- trigonal SnGe2SSe2 (P3m1): PET-OMat-S (machine-learned potential) bulk modulus 34 GPa
- Ti6CuAlGa (P-6): DFT-HSE06 bulk modulus 135 GPa
- tetragonal TaWN (P4/nmm): SevenNet-0 (machine-learned potential) bulk modulus 305 GPa
- chalcopyrite cadmium germanium diarsenide (I-42d): DFT-r2SCAN bulk modulus 61 GPa [observed: bulk modulus 70 GPa]